Calculated properties

amorphous InGaZnO4 of low density (5.53 g/cm³), O atom (of a hydroxyl; neighbours In at 2.09 Å (which has 5 O), In at 2.14 Å (6 O), In at 2.52 Å (7 O); H at 0.996 Å; 1.0 Å from the defect) at interstitial H (charge +1; as a hydroxyl; nearest metals Zn at 2.5 Å, In at 2.6 Å, In at 2.6 Å, In at 2.7 Å and Ga at 2.9 Å) by DFT (r2SCAN) (remark: such values missed their lab check; a learned potential made the glass) => quadrupole coupling C_Q of ¹⁷O -4.06 MHz, field-gradient asymmetry η 0.86